Computed values

* rhombohedral Sr2PdCu (space group R3m, No. 160): optB88-vdW calculated band gap 0.00 eV
* ferroelectric LiNbO3 (space group R3c): r²SCAN calculated band gap 4.00 eV; vs observed: optical gap = 3.8 eV (single crystal, onset of fundamental absorption, approximate)
* trigonal SrMg5Bi4 (space group P-3m1, No. 164): r²SCAN0 calculated band gap 1.50 eV
* Al5P2AsN2 (space group I-4m2), at 3 GPa: r²SCAN+D4 calculated band gap 1.46 eV
* monoclinic ordered Zn0.5Cd0.25Hg0.25S0.75Se0.25 (space group Pm, No. 6), -1.2% biaxial strain in the (001) plane: optB88-vdW calculated band gap 0.47 eV
* tetragonal Cd6SeTe5 (space group P-4m2, No. 115), on the lattice of Hg6SeTe5: HSE06 calculated band gap 1.49 eV
* loellingite iron diarsenide, at 8 GPa: HSE06 (remark: doubtful: the k-points may have missed a band edge, or a crossing of bands) calculated band gap 1.28 eV; vs observed: FeAs2 (marcasite/loellingite type, Pnnm) at ambient pressure: band gap = 0.2 eV (300 to 550 K, thermal gap, from slope Eg/2kT, resistivity vs temperature)
* tetragonal CdAlInS4 (space group I-4, No. 82): LDA+SOC calculated band gap 1.50 eV; vs observed: CdAlInS4 (hexagonal): band gap = 3.2 eV
* tetragonal TiHf2CN2 (space group I4mm, No. 107): HSE03 calculated band gap 0.00 eV
* monoclinic InAl3N3As (space group Pm, No. 6), at 16 GPa: HSE06 (remark: doubtful) calculated band gap 0.27 eV
* CSi3 (space group P2/m): mTASK calculated band gap 0.00 eV
* vacancy-ordered double perovskite Cs2PbCl6 (space group Fm-3m): r²SCAN calculated band gap 1.71 eV
* rhombohedral ordered In0.6Ga0.4As0.2Sb0.8 (space group R3m, No. 160), on the lattice of In3Al2AsSb4: HISS calculated band gap 0.39 eV
* orthorhombic Ca4PdPtAu2P4 (space group Imm2, No. 44): LDA calculated band gap 0.00 eV
* orthorhombic Pd3Pt2AuIn6 (space group Immm, No. 71): optPBE-vdW calculated band gap 0.00 eV
* rhombohedral TaW4 (space group R-3m, No. 166), +2% biaxial strain in the (11-20) plane: HSE06 calculated band gap 0.00 eV
* B2PSb (space group P-4m2), +2.25% shear strain between [110] and [001]: GW (G0W0@PBE) calculated band gap 1.06 eV
* trigonal Ru2CoAl3 (space group P-3m1, No. 164): PBEsol calculated band gap 0.00 eV
* trigonal CsRbLiRhBr6 (space group P3m1, No. 156): WC calculated band gap 1.39 eV
* tetragonal Ti3InAl2 (space group P4/mmm, No. 123): HSE06 calculated band gap 0.00 eV
* monoclinic FeAlO4 (space group P2_1/c, No. 14): HSE06 (remark: not the ground state; doubtful) calculated band gap 0.48 eV
* monoclinic NaAl2S3I (space group Cm, No. 8), on the lattice of AgAl2S3I: LDA calculated band gap 2.05 eV
* tetragonal Rb2NbF4 (space group I4/mmm, No. 139): HSE06 (remark: doubtful: it relaxed to a cell whose proportions differ from the given one's by over 8%) calculated band gap 0.00 eV
* CsAgMgTe2 (space group I-4m2), +1.5% uniaxial strain along [100]: PBEsol+D3 calculated band gap 1.70 eV
* trigonal HfCo2ZnGe2 (space group P-3m1, No. 164): HSE06 calculated band gap 0.00 eV
* tetragonal NiCu2Al (space group I4/mmm, No. 139): SCAN+rVV10 calculated band gap 0.00 eV
* LN-type zinc metatitanate, -4.5% uniaxial strain along [0001]: TPSSh calculated band gap 3.95 eV; vs observed: unstrained ZnTiO3 (R-3): band gap = 3.06 eV
* trigonal AlSiTe3 (space group P-31m, No. 162): HSE06 calculated band gap 1.69 eV
* orthorhombic HfNbWAl9 (space group Fmm2, No. 42): HSEsol calculated band gap 0.00 eV
* rhombohedral CdAl4As4S (space group R3m, No. 160), +0.5% biaxial strain in the (10-10) plane: HSE06 calculated band gap 2.22 eV
* cubic CaHe2TiF6 (space group Fm-3m, No. 225): HLE16 calculated band gap 4.48 eV
* LaAuTe2 (space group C2/m): LDA (VWN) calculated band gap 0.51 eV